compound; symmetry; case; functional; remark; result
InGaAlP3; Imm2, No. 44; -; PW91; -; hole mass (harmonic mean over directions) 0.224 m_e
NaTaS3; R3c; -; DFT-PBEsol; -; hole mass (harmonic mean over directions) 0.799 m_e
NaZnHBr2; Pmmm; -; DFT-PBE; -; hole mass (harmonic mean over directions) 0.855 m_e
tellurium(II) bromide; P4_2/mnm, No. 136; -; r²SCAN+D4; -; hole mass (harmonic mean over directions) 1.122 m_e
Ba2BiTaO6; Amm2, No. 38; -; DFT-PBEsol; doubtful; hole mass (harmonic mean over directions) 0.203 m_e
ordered Sn0.5Ge0.5C; Cm, No. 8; (001) in-plane biaxial strain of +1%; DFT-r2SCAN; -; "hole mass (harmonic mean over directions) 0.368 m_e; energy relative to the unstrained cell 3.371 meV/atom; mean in-plane stress, positive in tension 3.971 GPa"
zirconium(IV) silicate; I4_1/amd, No. 141; +1.5% uniaxial deformation along [001], cell otherwise fixed; WC; doubtful: the differences between the cells may be largely numerical noise or rounding; hole mass (harmonic mean over directions) 2.148 m_e
SnGeSeTe; Pmn2_1, No. 31; under biaxial strain of +3% in the (010) plane, other dimensions fixed; vdW-DF-C09; -; hole mass (harmonic mean over directions) 0.299 m_e
ordered Hf0.75Zr0.25O2; P-4m2, No. 115; cell parameters taken from Hf3TiO8; DFT-PBEsol; -; hole mass (harmonic mean over directions) 1.112 m_e
Pb2HfSnO6; Fm-3m; -; DFT-PBEsol; doubtful; hole mass (harmonic mean over directions) 0.776 m_e
PAsO4; Pnma, No. 62; (100) in-plane biaxial strain of -3%; GLLB-SC; -; hole mass (harmonic mean over directions) 2.583 m_e
AlB5N6; Amm2, No. 38; at p = 6 GPa; DFT (LDA); doubtful; hole mass (harmonic mean over directions) 1.134 m_e